First-principles data

| compound | symmetry | case | functional | remark | E_surf [J m-2] |
|---|---|---|---|---|---|
| Ba2WO5 | Pnma | (101) surface | r2SCAN+rVV10 | - | 0.69 |
| Na2PtSe2 | Cmc21 | (023) surface | r2SCAN+rVV10 | may be polar | 0.70 |